Q: What does rev-vdW-DF2 give for monoclinic ordered GeS0.5Se0.25Te0.25 (Pm)?
A: The heat of formation is -0.26 eV per atom.